In the lab, SiC (4H, P63mc) shows a defect level above the valence band of 200 meV (for Al, shallow acceptor) and a defect level above the valence band of 198 meV (for Al, 298 K, acceptor, hexagonal site). With DFT-r2SCAN, we obtain for an aluminum atom occupying a carbon lattice site in 4H-SiC (space group P63mc) (at the h site of C, total magnetic moment 1 μ_B for q = 0 and 0 μ_B for q = -1, metastable configuration for q = -1) (remark: the same atoms are lower as another defect; this method missed its lab check) a charge-state transition level (0/-) referenced to the VBM of 1.53 eV and a charge-state transition level (0/-) under the CBM of 1.08 eV.
Calculations on Ni3Si (space group Pm-3m) (L12-ordered, fully relaxed [110] tensile test) with DFT-r2SCAN yield a frequency of the softest non-translational phonon mode in a small supercell under 2.5% tensile strain (negative values denote imaginary modes) of 1.28 THz.